Q: What does r2SCAN give for Ba3Mg3AsN2H3 (space group R3)?
A: The average volume per atom is 18.9 Å³/atom.

Task: estimate the HSE06 result for V$_{3}$Al (space group No. 123) (-0.8% biaxial strain in the (100) plane).
Answer: average volume per atom 13.5 Å³/atom

Q: What does r2SCAN give for Ga$_{2}$AlAs$_{3}$ (space group No. 156) (at 1 GPa)?
A: The unit-cell parameter a is 3.993 Å, the unit cell dimension c is 9.777 Å, the ρ$_{calc}$ is 4.812 g/cm³, the ⟨d$_{NN}$⟩ is 2.443 Å, the minimum first-shell distance around As is 2.441 Å and the distance from As to its farthest first-shell neighbor is 2.449 Å.

Q: What does LDA give for LiCa4B3N6 (space group Im-3m) (on the lattice of LiSr4B3N6)?
A: The calculated band gap is 1.85 eV.

Q: What does LAK give for MgCd$_{3}$STe$_{3}$ (space group No. 38)?
A: The calculated band gap is 1.24 eV.

Task: estimate the PET-OMAD-S (machine-learned potential) result for hcp Ca (space group No. 194).
Answer: VRH shear modulus G 7.95 GPa, aggregate Young's modulus Y (VRH) 20.78 GPa, structural energy difference ΔE relative to the fcc phase 5.24 meV atom⁻¹, VRH Poisson's ratio 0.306, longitudinal wave velocity of the polycrystalline aggregate 4.170 km/s and aggregate shear-wave velocity V$_{S}$ 2.203 km/s
In the lab, Ca (Fm-3m) shows a shear modulus of 7.35 GPa, a Poisson's ratio of 0.31 (348 K) and a longitudinal speed of sound of 4.39 km/s. In the lab, Ca (fcc, Fm-3m) shows a Young's modulus of 21 GPa. In the lab, Ca (α (Cu type, fcc), Fm-3m) shows a transverse speed of sound of 2210 m/s.

Task: estimate the PET-OMAD-S (machine-learned potential) result for ordered Si$_{0.25}$Sn$_{0.75}$O$_{2}$ (space group No. 12).
Answer: average volume per atom 11.0 Å³/atom

Q: What does GFN1-xTB (tight binding) give for Ge$_{2}$Si (space group No. 44)?
A: The calculated band gap is 0.30 eV.

Task: estimate the r2SCAN result for Cd2Zn2SeS3 (space group C2).
Answer: mean distance d$_{avg}$ of the 4 nearest atoms from the Cd site 2.569 Å

Task: estimate the rev-vdW-DF2 result for FrRb2Ag3P2 (space group R-3m).
Answer: E$_{f}$ -0.34 eV atom⁻¹

Task: estimate the PBEsol result for Cd$_{2}$Sn$_{2}$P$_{3}$Sb (space group No. 5).
Answer: VRH shear modulus G 25.82 GPa, aggregate Young's modulus Y (VRH) 67.35 GPa, VRH Poisson's ratio 0.304, longitudinal wave velocity of the polycrystalline aggregate 4.205 km/s, aggregate shear-wave velocity V$_{S}$ 2.231 km/s and θ$_{D}$^el 247.2 K

Q: What does HSE06 give for YSeF (space group P63/mmc)?
A: The calculated direct band gap is 2.727 eV.

Task: estimate the SevenNet-0 (machine-learned potential) result for Cs$_{3}$AgTe (space group No. 176).
Answer: VRH shear modulus G 2.94 GPa, aggregate Young's modulus Y (VRH) 8.04 GPa, elastic stiffness constant C$_{11}$ 11.86 GPa, elastic stiffness constant C$_{12}$ 10.11 GPa, elastic stiffness constant C$_{13}$ 5.63 GPa and elastic stiffness constant C$_{33}$ 26.74 GPa

Q: What does r2SCAN give for FrKAg$_{2}$Te$_{2}$ (space group No. 164)?
A: The harmonic average of the effective mass of holes over crystal directions is 0.180 m₀.

Q: What does PBEsol give for LuAsS2 (space group Cm)?
A: The ρ$_{calc}$ is 5.253 g/cm³, the ⟨d$_{NN}$⟩ is 2.450 Å, the unit-cell parameter a is 15.73 Å, the cell parameter along the b axis is 3.804 Å, the unit cell dimension c is 6.701 Å and the interaxial angle β in the conventional cell is 98.21 °.

Q: What does PET-OMat-S (machine-learned potential) give for Co3Ag2Al (space group C2/m) (remark: without LO-TO splitting)?
A: The maximum zone-center phonon frequency (no LO-TO splitting) is 288 cm-1.

Task: estimate the AM05 result for Ba$_{2}$AuCu (space group No. 225).
Answer: DOS near E$_{F}$ (about ±0.2 eV) 0.917 states/eV per atom, VRH shear modulus G 14.44 GPa, aggregate Young's modulus Y (VRH) 37.45 GPa, elastic stiffness constant C$_{11}$ 50.86 GPa, elastic stiffness constant C$_{12}$ 20.61 GPa and elastic stiffness constant C$_{44}$ 14.00 GPa

Task: estimate the PBEsol result for Cs$_{2}$AgAuTe$_{2}$ (space group No. 187) (-0.5% uniaxial strain along [0001]).
Answer: E$_{strain}$ 0.086 meV atom⁻¹ and uniaxial stress (tension positive) -0.156 GPa

Task: estimate the optB88-vdW result for ScIn2Al (space group P4/mmm) (on the lattice of YIn2Al).
Answer: lowest q = 0 optical phonon frequency ν$_{opt}$ (minus sign if imaginary) 57.01 cm-1

Q: What does r2SCAN give for Ca$_{2}$MgPd$_{2}$ (space group No. 71) (+2.4% biaxial strain in the (001) plane)?
A: The calculated band gap is 0.00 eV.

Q: What does TASK give for Mg6TiO8 (space group Fm-3m)?
A: The harmonic average of the effective mass of holes over crystal directions is 2.087 m₀.

Q: What does BEEF-vdW give for Zr4Ag3In (space group P4/mmm)?
A: The E$_{f}$ is -0.06 eV atom⁻¹.

Task: estimate the LDA result for MgIrZn$_{2}$ (space group No. 139).
Answer: average volume per atom 13.7 Å³/atom

Task: estimate the HSE06 result for ordered ZnTe$_{0.5}$Se$_{0.5}$ (space group No. 8).
Answer: bulk modulus B$_{0}$ 36 GPa